DFT results

When Pt$_{5}$P$_{2}$ (C2/c, #15) is calculated with DFT (PBE), the net magnetization is 0.0 Bohr magnetons per atom.
We ran DFT (PBE) on Ba$_{9}$Ag$_{2}$As$_{2}$S$_{7}$ (R3m, #160) and found that its net magnetization is 0.0 Bohr magnetons per atom.